{"formula": "Sr3CoO5", "sg": "P-3", "xc": "r2SCAN", "largest atomic moment [μB]": 2.92, "magnetisation [T]": 0.00, "lead of parallel spins over the best other order [meV per magnetic atom]": -9}
{"formula": "FeRhF6", "sg": "Fm-3m", "xc": "r2SCAN", "largest atomic moment [μB]": 3.93, "magnetisation [T]": 0.00, "lead of parallel spins over the best other order [meV per magnetic atom]": -19}
{"formula": "CrFeNiO4", "sg": "Imma", "observed": "CrFeNiO4 (spinel, Fd-3m): saturation moment per atom = 0.057 μB (4 K)", "xc": "r2SCAN+U", "largest atomic moment [μB]": 3.73, "magnetisation [T]": 0.00, "lead of parallel spins over the best other order [meV per magnetic atom]": -145}
{"formula": "In2TiZr", "sg": "P4/mmm", "xc": "r2SCAN", "largest atomic moment [μB]": 0.74, "magnetisation [T]": 0.00, "size of the spin polarisation at Fermi level [%]": 0.0, "lead of parallel spins over the best other order [meV per magnetic atom]": -11}